At the r2SCAN on r2SCAN+rVV10 geometries level, a C atom (in C2H5; bonded to 3 H and C) of reacted AlEt3 (split into C4H10Al (on O) and C2H5 (on Si)) on non-crystalline SiO₂ carrying 4.1 Si-CH₃ terminations per nm² of surface (θ = 0.69 nm⁻²) (remark: one small patch, and a learned potential made the glass; other products may be lower) shows a C Bader charge (ground state) of 0.04 e, a Bader charge of C with the core hole (hole charge included) of -1.11 e and a change in adsorbate Bader electron population from the ground state to the core-hole state (overestimates electron transfer) of 0.12.